DFT results

compound & space group & system & functional & result \\
\hline
trigonal Mg3FeAl9Si5 & P31m & substitutional Bi impurity at the Si site (site 2 of 2), 1 in 15 & DFT (PBEsol) & mean density of states in a window of roughly ±0.4 eV centred on EF 0.271 states/eV per atom \\
orthorhombic Rb2RhCo2S4 & Fmmm & substitutional Fe impurity at the Co site, 1 in 8 & vdW-DF-cx & cell spin magnetic moment 13 μ_B; highest spin moment of any atom 2.206 μ_B \\